Simulation summary

An O atom (bonded to 1 Ga and 2 Zn; 2.78 Å from the defect) at an O vacancy holding two H (charge +2; as one H on metal and a hydroxyl; the missing O was bonded to 2 In, 1 Ga and 1 Zn; nearest metals Ga at 1.7 Å, Zn at 2.0 Å, In at 2.6 Å, In at 2.9 Å and Ga at 3.1 Å) in low-density a-InGaZnO4 model with ρ = 5.53 g·cm⁻³ was studied in r²SCAN (remark: not checked against measurements; a learned potential made the glass; without the cell's charged background, about 0.2 eV higher per unit of positive charge; with the core hole its sign may differ), where its O 1s binding energy shift in the initial-state approximation, relative to the O mean in the pristine film equals -0.46 eV and its initial-state chemical shift of the O 1s XPS binding energy from the same atom's defect-free value equals 0.10 eV.